DFT results

crystal, symmetry, case, functional, remark, result
Ca1 Ni1 Pt1, "Imma, no. 74", "(0 1 1) face, Ca-terminated, with Ni2Pt beneath", r2SCAN, -, electron work function 2.15 eV
Ca2AgSi3, Fmmm, "(111) surface, ending in 2 Si over 2 Ca", r2SCAN, -, surface energy γ 1.02 J/m2
zinc-blende ZnS, -, Zn vacancy, HSE06, the host may rearrange around v_Zn(+1), defect magnetic moment μ in the q = +1 state 1 μB
Ga1 Li1 O6 Si2, "C2/c, no. 15", "O vacancy, 8f position, fractional coordinates 0.13, 0.26, 0.67, synthesis conditions most favouring the defect", r2SCAN with HSE06 band edges, "further charges may be stable; The perfect crystal gains by a distortion that a defect or a carrier set off in another calculation, so it is probably unstable at 0 K, and these numbers are for the undistorted form", formation energy ΔEf with the Fermi level at the center of the bandgap 1.01 eV
In2 O9 Sc4, "P-3c1, no. 165", "N-on-O substitution, Wyckoff position 6f (0.31, 0, 0.25)", r2SCAN with HSE06 band edges, further charges may be stable, (3+/2+) CTL above the VBM 1.18 eV; (3+/2+) CTL below the CBM 4.25 eV; (2+/0) CTL above the VBM 1.51 eV; (2+/0) CTL below the CBM 3.91 eV; (0/1−) CTL above the VBM 2.20 eV; (0/1−) CTL below the CBM 3.23 eV
orthorhombic LaS2, -, "La_S–S_La double antisite, charge: 0", r2SCAN, "ends as another defect, in which an exchanged atom lies far from the site that it was given", E_f (close antisite pair) 6.12 eV
HgS0.5Te0.5, P3221, random alloy, HSE06, -, band gap from the valence band maximum to the conduction band edge at M 1.65 eV
In2 O7 Ti2, "C2/m, no. 12", "neutral In vacancy, In-rich limit", r2SCAN, -, defect formation energy 8.80 eV
I1 Li1 O3, "Pna2_1, no. 33", "(1 0 0) face, Li-terminated, with O beneath", r2SCAN, -, tensile surface stress τ averaged over in-plane directions -0.7 N/m
B2 K2 O6 Zr1, "R-3m, no. 166", "Si-on-B substitution, in the growth regime where the defect forms most readily", r2SCAN with HSE06 band edges, further charges may be stable, formation energy ΔEf with the Fermi level at the center of the bandgap 1.70 eV
C40 WSi2, -, "(10-10) face, terminated by a half-occupied layer of Si, with Si beneath, from the bulk band edges", r2SCAN, -, electron affinity (EA) 4.09 eV
B1 H4 Li1, "Pnma, no. 62", "neutral B vacancy, B-rich limit", r2SCAN, -, defect formation energy 3.59 eV
RbMnF4·H2O, "C2/c, no. 15", "(1 1 -1) face, H-terminated, with Rb beneath, from the bulk band edges", HSE06, -, valence band maximum below the vacuum level 6.55 eV
Ag1 F4 Na1 Zn1, "Imma, no. 74", "H interstitial defect, in the growth regime where the defect forms most readily", r2SCAN with HSE06 band edges, -, formation energy in the +1 charge state with the Fermi level at the valence band maximum -0.34 eV; formation energy in the 0 charge state with the Fermi level at the valence band maximum 2.37 eV; formation energy in the -1 charge state with the Fermi level at the valence band maximum 5.22 eV
Y0.25Sc0.75VO4, "I4_1/a, no. 88", substitutionally disordered alloy, HSE06, -, computed VBM–CBM gap 4.06 eV
I6 Li2 Pu1, "P-31m, no. 162", -, r2SCAN+rVV10, -, "E_vac − E_CBM (monolayer) 6.09 eV; layer thickness between outermost atomic planes 3.45 Å; interlayer spacing in the crystal 6.87 Å; d_min (interlayer, atom to atom) 4.22 Å"
Pu2C3-type Y2C3, -, "C_Y–Y_C double antisite, charge: 0", r2SCAN, "ends as another defect, in which an exchanged atom lies far from the site that it was given", E_f (close antisite pair) 8.91 eV
Fe1 Ge3 La1, "I4mm, no. 107", "(0 0 1) face, terminated by 2 Ge, with Fe beneath", r2SCAN, -, electron work function 4.24 eV
Mo1 O6 Sr2 Ti1, "C2/m, no. 12", "(1 0 0) face, terminated by 2 O, with Sr2TiMoO2 beneath, from the bulk band edges", HSE06, -, valence band maximum below the vacuum level 4.76 eV
FePtBr6, C2/c, -, HSE06, -, computed monolayer bandgap Eg 2.13 eV
cubic ZnIn2S4, Fd-3m, "(211) surface, ending in half a plane of InS2 over ZnInS2", r2SCAN, -, surface energy γ 0.52 J/m2
t-LaVO4, -, O vacancy, DD-RSH-CAM, further charges may be stable, (1+/0) CTL above the VBM 4.59 eV; (1+/0) CTL below the CBM 1.67 eV
hcp Re, -, "(10-11) face, Re-terminated, with Re beneath", r2SCAN, -, tensile surface stress τ averaged over in-plane directions 6.1 N/m
Ba2LaFe3O9, P-3m1, "(01-12) surface, ending in half a plane of O over LaFeO, from the bulk band edges", HSE06, -, valence band maximum below the vacuum level 5.35 eV
Al3 Ca2 Si4, "Cmc2_1, no. 36", "(1 0 1) face, terminated by a half-occupied layer of Ca, with Ca and Al2Si2 beneath", r2SCAN, -, electron work function 3.09 eV
La1.8Bi0.2Sn2O7, "Fd-3m, no. 227", substitutionally disordered alloy, r2SCAN, "The cell didn't keep the structure that is given, since the atoms of one kind of site moved 0.08 Å together, so its values are those of a distorted form", V/N 14.0 Å3/atom
Cu2 Hg1 In2 S5, "Cm, no. 8", "neutral Cu vacancy, 2a site (0.19, 0, 0.19), Cu-rich conditions", r2SCAN, -, formation energy before geometry optimization 0.80 eV; change in total magnetization 0.0 μB
Al2 Ba1 Te4, "P4/nbm, no. 125", H interstitial defect, r2SCAN+rVV10 with HSE06 band edges, -, "zero-phonon line for hole capture in charge state 0 1.49 eV; relaxation energy E_rel (hole capture, initial charge 0) 1.00 eV; mean energy of the phonons coupled to hole capture by a centre of charge 0 110 meV; classical activation energy for non-radiative capture of a hole by the defect with charge 0 0.06 eV"
wurtzite ZnO, -, pair made of an Ag-on-Zn substitution and a Mg-on-Zn substitution, PBE0, -, (1+/0) CTL above the VBM 0.63 eV; (0/1−) CTL above the VBM 1.48 eV
Bi6 Ca1 O20 V4, "P-1, no. 2", "F-on-O substitution, 2i site, fractional coordinates 0.25, 0.19, 0.76, growth regime where this defect forms most readily", r2SCAN with HSE06 band edges, -, formation energy in the +1 charge state with the Fermi level at the valence band maximum -1.77 eV; formation energy in the 0 charge state with the Fermi level at the valence band maximum 1.14 eV
L12 Ni3Ge, -, "(1 0 0) face, NiGe-terminated, with 2 Ni beneath and, on the other side, terminated by 2 Ni, with NiGe beneath", r2SCAN, -, avg. surface energy γs 2.34 J/m2; mean direction-averaged surface stress (tensile positive) 1.6 N/m
F6 Ir1 Ru1, "R-3, no. 148", "(0001) face, terminated by a half-occupied layer of Ir, with 3 F beneath", r2SCAN, -, "surface relaxation Δz of the outer Ir atoms (relative to the slab center, outward positive) -0.80 Å"